Calculated properties

At the PBEsol level, monoclinic Ge$_{2}$BiSbTe$_{5}$(010) surface (space group Cm, monoclinic) (9.1 Å slab) shows a surface energy of 0.2 J/m².
According to PBEsol, rhombohedral ordered Ta$_{0.6}$Nb$_{0.4}$C (space group R-3m, rhombohedral) has a lattice constant a of 3.141 Å and a lattice constant c of 38.54 Å.
At the SevenNet-l3i5 (machine-learned potential) level, hexagonal ZrSiC$_{2}$ (space group P6$_{3}$mc, hexagonal) shows a formation energy of 0.1 eV per atom.
According to revPBE, orthorhombic rhodium ditelluride (space group Pnnm, orthorhombic) (remark: doubtful: it includes the strain energy of another functional's geometry) has a formation energy of -0.3 eV per atom.
At the PBEsol level, a neutral Y vacancy in YIn2N3 (space group P-3m1) (24-atom cell, from the pure elements) shows a formation energy of 8.3 eV.
At the PBEsol level, CaCd3Si (space group P4/nmm) shows a volume of 22 Å³ per atom.
According to r2SCAN, As replacing S (AsS) (site 5 of 5) in trigonal Zn$_{6}$S$_{5}$Se (space group P3m1, trigonal) (on 1 of 20 sublattice sites) (remark: doubtful: the moment doesn't fit the electron count, so bands are partly filled on this k-mesh) has a net spin moment of the cell of 0.778 μB and a largest spin moment on one atom of 0.228 μB.
At the PBE+D3(BJ) level, rhombohedral ordered NiS$_{0.5}$Te$_{0.5}$ (space group R3m, rhombohedral) shows a volume of 17 Å³ per atom.